Compound & Space group & Case & Theory & Computed smallest direct gap [eV] \\
\hline
BiSbSeTe2 & R3m & sheet, 3 layers & HSE06@PBE & 0.486 \\